Calculated properties

Ti2GeC MAX phase (P63/mmc), (10-10) surface, ending in Ge (out of Ti2Ge) over 2 Ti (out of Ti2Ge) and 2 C by r²SCAN -> work function 4.05 eV
hexagonal WSi2 (P6222), (10-10) surface, ending in half a plane of Si over W by r²SCAN -> work function 4.58 eV; vs experiment: WSi2 (I4/mmm): work function 4.62 eV
CaNbO3 (R3c), (01-12) surface, ending in O over Ca by r²SCAN -> work function 1.69 eV
ordered Sn$_{0.75}$Ge$_{0.25}$ (P$\bar{4}$m2, tetragonal), (101) surface plane, terminated by Sn over Sn and SnGe by r²SCAN -> work function 4.44 eV
TmAuIn (P-62m), (0001) surface, ending in Tm3Au over Au2In3 by r²SCAN -> work function 3.28 eV
Hf$_{2}$Nb$_{2}$C$_{3}$ (C2/m, monoclinic), (100) surface plane, terminated by C over Hf by r²SCAN -> work function 5.62 eV
Ti$_{3}$Ge (I$\bar{4}$, tetragonal), (101) surface plane, terminated by Ti over Ti and Ti by r²SCAN -> work function 3.54 eV
Fe$_{2}$AlO$_{4}$ spinel, (111) surface plane, terminated by Fe over Al by r²SCAN -> work function 3.02 eV
D019 MoRh$_{3}$ (P6$_{3}$/mmc, hexagonal), (0001) surface plane, terminated by MoRh$_{3}$ over MoRh$_{3}$ by r²SCAN -> work function 5.19 eV
ordered Sn$_{0.5}$Ge$_{0.5}$ (F$\bar{4}$3m, cubic), (100) surface plane, terminated by Ge over Sn by r²SCAN -> work function 4.58 eV
Sc$_{2}$Zr$_{3}$C$_{4}$ (C2/m, monoclinic), (001) surface plane, terminated by Sc over C by r²SCAN -> work function 2.91 eV
Y$_{2}$Ru$_{2}$Si$_{2}$C (C2/m, monoclinic), (100) surface plane, terminated by C over Y by r²SCAN -> work function 3.22 eV